{"formula": "LaTiO2Se", "sg": "P4/mmm, #123", "xc": "SevenNet-0 (machine-learned potential)", "atomic volume [A^3/atom]": 16.6}
{"formula": "YbSi", "sg": "Cmcm, #63", "xc": "PET-OMat-S (machine-learned potential)", "atomic volume [A^3/atom]": 20.6}
{"formula": "BaHo2FeS5", "sg": "I4/mcm, #140", "xc": "DFT-PBE", "atomic volume [A^3/atom]": 21.8}
{"formula": "silver antimony diselenide", "sg": "P4/mmm, #123", "case": "+0.75% uniaxial strain along [110]", "xc": "DFT (LDA)", "atomic volume [A^3/atom]": 22.8}
{"formula": "Li3La", "sg": "P4/mmm", "xc": "DFT-PBE", "atomic volume [A^3/atom]": 26.8}
{"formula": "ordered Na0.25Li0.75H", "sg": "Pmmm, #47", "case": "-1.5% biaxial strain in the (100) plane", "xc": "DFT-PBE", "atomic volume [A^3/atom]": 9.4}
{"formula": "Y2InGaO6", "sg": "P-6m2", "xc": "DFT-PBE", "atomic volume [A^3/atom]": 13.7}
{"formula": "PbGeSi6", "sg": "P3m1, #156", "xc": "GFN1-xTB (tight binding)", "atomic volume [A^3/atom]": 24.4}